Simulation summary

crystal; system; functional; remark; lg(k/s⁻¹), adsorbed state → TS, at 100 °C; lg(k/s⁻¹), adsorbed state → TS, at 200 °C; lg(k/s⁻¹), adsorbed state → TS, at 300 °C; lg(k/s⁻¹), adsorbed state → TS, at 400 °C
Si(100) (2×1) surface with two H per dimer, one on each dimer atom; reaction Si-H* + MgCp2 → Si-Mg(C5H5)* + CpH (ligand exchange on a hydrogen-ended surface), 1.18 nm² cell; transition-state theory on HSE06-D3(BJ)//r2SCAN+rVV10; not checked against measurements; -4.1; -0.5; 1.9; 3.5